Calculated properties

According to r²SCAN+rVV10 with HSE06 band edges, Ag(111)/B-type pentoxide-structured Ta₂O₅(100) has an electron barrier of 0.467 eV.
At the r²SCAN+rVV10 with HSE06 band edges level, Ir(001)/B-type pentoxide-structured Ta₂O₅(111) shows an electron barrier of 1.53 eV.
At the r²SCAN+rVV10 with HSE06 band edges level, monoclinic B₄C(010) covered by tetragonal TaP(101) (remark: this method failed a lab check: a barrier's change between two metals on one substrate) shows an electron barrier of 1.96 eV and a hole barrier of 1.82 eV.
At the DFT (r2SCAN) level, B2 O1 Sc2 [Amm2] (remark: the magnetic order is undecided) shows a magnetic moment of 0.10 μB/atom.
At the G₀W₀@r²SCAN (with r²SCAN's spin-orbit coupling added) level, O3 Y2 [R-3c] shows a calculated least direct gap by G0W0 with spin-orbit coupling of 6.65 eV and a calculated excess of the least direct gap over the band gap by G0W0 with spin-orbit coupling of 0.06 eV.
At the r²SCAN+rVV10 with HSE06 band edges level, the rock-salt LiF(100)/tetragonal AlInP₂(001) [zincblende (100)] interface shows a valence offset (film less substrate) of -5.16 eV and a conduction offset (film less substrate) of 4.50 eV.
At the r²SCAN+rVV10 with HSE06 band edges level, the pyroxene-type BiGaO₃(010)/4H SiC(11-20) interface shows a valence offset (film less substrate) of -1.10 eV and a conduction offset (film less substrate) of -1.30 eV.
According to r²SCAN with HSE06 band edges, a Nb contact to BP(001) (remark: this method failed a lab check: a barrier's change between two contacts on one III–V crystal; this method failed a lab check: a barrier's change between two nitrides or other such compounds on Si or Ge) has an electron barrier of 0.733 eV and a hole barrier of 1.21 eV.
According to r²SCAN+rVV10, hexagonal Co(10-11) with a bcc Ta(100) overlayer has a work of separation of 4.34 J/m², a shortest distance across of 2.39 Å and a contact potential of -0.997 eV.
At the r²SCAN+rVV10 with HSE06 band edges level, tetragonal ZnF₂(100) covered by hexagonal Ta₂GaC(0001) (remark: this method failed a lab check: a barrier's change between two metals on one substrate) shows an electron barrier of 1.04 eV and a hole barrier of 5.11 eV.
According to HSE06 with spin–orbit coupling, Hg0.6875Zn0.3125Te/Zn0.125Cd0.875Se0.375Te0.625 on CdTe(110) has an electron barrier from the first layer into the second of 0.346 eV, a hole barrier from the first layer into the second of 0.444 eV, a calculated first layer's gap of 0.124 eV and a calculated second layer's gap of 0.914 eV.
At the a dielectric-dependent hybrid with spin–orbit coupling level, a β-Al₀.₂₅In₀.₂₅Ga₁.₅O₃/β-AlIn₀.₂₅Ga₀.₇₅O₃ heterostructure, pseudomorphic on β-Ga₂O₃(010) shows an electron barrier from the first layer into the second of 0.622 eV, a calculated first layer's gap of 5.02 eV and a calculated second layer's gap of 5.73 eV.